| crystal | case | method | ionization energy [eV] |
|---|---|---|---|
| antimony triselenide | nanosheet | PBE0@PBE | 5.71 |
| SnPtTe4 | sheet, +3.6% biaxial strain in its plane | RPBE | 5.05 |